intermetallic MgTiRhPt (F-43m) | DFT-r2SCAN | N(E_F) including spin-orbit coupling: 0.77 per eV per atom | cohesive energy per atom with spin-orbit coupling (SOC): 5.04 eV per atom
GdAu3Al7 (R-3c) | DFT-r2SCAN | N(E_F) including spin-orbit coupling: 0.18 per eV per atom
intermetallic Y3Mg3IrZn2 (P-62m) | DFT-r2SCAN | N(E_F) including spin-orbit coupling: 1.01 per eV per atom | cohesive energy per atom with spin-orbit coupling (SOC): 3.37 eV per atom
nickel iridium silicide (NiIrSi2) (Pmm2) | DFT-r2SCAN | N(E_F) including spin-orbit coupling: 0.29 per eV per atom | cohesive energy per atom with spin-orbit coupling (SOC): 5.55 eV per atom
calcium iridium silicide (Ca3Ir2Si4) (C2/m) | DFT-r2SCAN | N(E_F) including spin-orbit coupling: 0.43 per eV per atom | cohesive energy per atom with spin-orbit coupling (SOC): 4.94 eV per atom
manganese telluride (Mn3Te8) (R-3) | r²SCAN+rVV10 | N(E_F) including spin-orbit coupling: 0.39 per eV per atom
intermetallic Hf2Fe3Pt (P63/mmc) | DFT-r2SCAN | N(E_F) including spin-orbit coupling: 0.38 per eV per atom | cohesive energy per atom with spin-orbit coupling (SOC): 5.63 eV per atom
Ni5Pd2Pt5 (C2/m) | DFT-r2SCAN | N(E_F) including spin-orbit coupling: 1.13 per eV per atom
NiCrTeO6 (P-31c) | r²SCAN+U | N(E_F) including spin-orbit coupling: 0.04 per eV per atom
Y8IrGa2 (C2/m) | DFT-r2SCAN | N(E_F) including spin-orbit coupling: 0.66 per eV per atom
intermetallic SrLa3Au4 (P4/mmm) | DFT-r2SCAN | N(E_F) including spin-orbit coupling: 0.76 per eV per atom
tungsten boride (W4B3) (C2/m) | DFT-r2SCAN | N(E_F) including spin-orbit coupling: 0.44 per eV per atom | cohesive energy per atom with spin-orbit coupling (SOC): 7.20 eV per atom
intermetallic Y3RhAu2In3 (P-62m) | DFT-r2SCAN | N(E_F) including spin-orbit coupling: 0.58 per eV per atom
Pd2RhSb (F-43m) | DFT-r2SCAN | N(E_F) including spin-orbit coupling: 0.58 per eV per atom
Y4GaSnO (Cmcm) | DFT-r2SCAN | N(E_F) including spin-orbit coupling: 0.63 per eV per atom
neodymium platinum silicide (NdPtSi) (I41md) | DFT-r2SCAN | N(E_F) including spin-orbit coupling: 0.64 per eV per atom
intermetallic RhPt6Cu5 (Immm) | DFT-r2SCAN | N(E_F) including spin-orbit coupling: 0.92 per eV per atom | cohesive energy per atom with spin-orbit coupling (SOC): 4.75 eV per atom
CaAu6Sb2 (C2/m) | DFT-r2SCAN | N(E_F) including spin-orbit coupling: 0.32 per eV per atom
Cs3K2UO6 (C2/m) | DFT-r2SCAN | N(E_F) including spin-orbit coupling: 0.47 per eV per atom
AuGe5Te4 (Cm) | r²SCAN+rVV10 | N(E_F) including spin-orbit coupling: 0.23 per eV per atom
yttrium cobalt platinum silicide (Y2CoPt3Si4) (P-4m2) | DFT-r2SCAN | N(E_F) including spin-orbit coupling: 0.38 per eV per atom | cohesive energy per atom with spin-orbit coupling (SOC): 5.76 eV per atom
MgTi2CoIr2Al2 (P-4m2) | DFT-r2SCAN | N(E_F) including spin-orbit coupling: 0.43 per eV per atom | cohesive energy per atom with spin-orbit coupling (SOC): 5.22 eV per atom
Y4AgTeSe2 (P2/m) | r²SCAN+rVV10 | N(E_F) including spin-orbit coupling: 0.57 per eV per atom
intermetallic La8RuSn2 (C2/m) | DFT-r2SCAN | N(E_F) including spin-orbit coupling: 1.01 per eV per atom
platinum silver boride (Pt2AgB) (Cmcm) | DFT-r2SCAN | N(E_F) including spin-orbit coupling: 0.23 per eV per atom
ordered W0.75Mo0.25Cr (P4/mmm) | DFT-r2SCAN | N(E_F) including spin-orbit coupling: 0.44 per eV per atom
cerium americium nitride (CeAm4N5) (R-3m) | DFT-r2SCAN | N(E_F) including spin-orbit coupling: 1.14 per eV per atom
Na3Mn4Te6 (C2/m) | r²SCAN+rVV10 | N(E_F) including spin-orbit coupling: 0.31 per eV per atom
HfZrNi2Cu2Al2 (P-4m2) | DFT-r2SCAN | N(E_F) including spin-orbit coupling: 0.39 per eV per atom | cohesive energy per atom with spin-orbit coupling (SOC): 4.98 eV per atom
lanthanum bismuth arsenide (La4BiAs3) (Pmmm) | r²SCAN+rVV10 | N(E_F) including spin-orbit coupling: 0.07 per eV per atom
TaRhPdPt (I-4m2) | DFT-r2SCAN | N(E_F) including spin-orbit coupling: 0.55 per eV per atom
potassium uranium zirconium sulfide (K3U2ZrS6) (C2/m) | r²SCAN+rVV10 | N(E_F) including spin-orbit coupling: 0.39 per eV per atom